Pt5Au in No. 123, at p = 5 GPa by PBEsol -> wavenumber of the lowest-lying optical phonon at the Brillouin zone centre (negative if imaginary) 51.49 1/cm
LaSc2Ga3 in P4/mmm, -0.8% biaxial strain in the (001) plane by PET-OMAD-S (machine-learned potential) -> wavenumber of the lowest-lying optical phonon at the Brillouin zone centre (negative if imaginary) 80.24 1/cm